formula, symmetry, method, density of states within about 0.4 eV of the Fermi level [states/eV per atom]
Hf3Rh2NiGa2Al, Cm, SG4, 0.490
RhPdZnGa, P4mm, HISS, 0.227